With PET-OMat-S+D3(BJ) (machine-learned potential), we obtain for Ba2Li3P3Sr (No. 155) a volume of 23.5 Å³/atom.